At the r2SCAN level, Ba3Sr3La2In8 (I4/mmm) (remark: doubtful: the cell and its end members may not have kept one structure) shows a mixing energy relative to Sr3LaIn4 and Ba3LaIn4 in the P4/mmm structure of 3.887 meV/atom. According to HSE06, the (11-20) surface of Pb4SnS5 (R-3m) (4.2 Å film) (remark: doubtful: it includes the strain energy of another functional's geometry) has a surface energy of 0.1 J/m². At the PBEsol level, MgPb2SSe2 (P3m1) (remark: doubtful: the gap is so narrow that the bands may be inverted) shows a direction-averaged hole mass m_h (harmonic mean) of 0.197 m_0. According to vdW-DF-cx, substitutional Zn on the In site (Zn_In) (10-fold site) in BaIr2In9 (P6/mmm) (1/18 substitution) has a density of states N(E) averaged over approximately E_F ± 0.4 eV of 0.247 states/eV per atom.